First-principles data

bare W(110) versus amorphous HfO2 with 6.7 OH per nm², initial uptake of tetrakis(dimethylamido)hafnium after the inhibitor iodoethane (100 Pa; a layer with a one-molecule gap in each cell wherever it stays), precursor at 10 Pa
functional: transition-state theory on optB88-vdW//r²SCAN+rVV10 (no better than guessing on published processes)
remark: r2SCAN+rVV10 missed its lab check on sticking probabilities; first steps on ideal surfaces, not a film's selectivity; one patch of a glass that a learned potential made; this approach missed its lab check on selectivity; uptake on HfO2 may be too low; uptake on W(110) may be too high
log10 of the uptake rate ratio of W(110) to HfO2 at 150 °C: -8.6
log10 of the uptake rate ratio of W(110) to HfO2 at 250 °C: -9.0